Simulation summary

We ran r2SCAN on ScMg2Au3 [P-3m1] and found that its hyperbolic spectral bandwidth Δ(ħω) is 0.00 eV and its mean interband ε″ (800–2500 nm) is 45.
We ran r2SCAN on monoclinic Ba<sub>3</sub>Au<sub>4</sub>Zn<sub>7</sub> [C2/m] and found that its hyperbolic spectral bandwidth Δ(ħω) is 0.00 eV and its mean interband ε″ (800–2500 nm) is 43.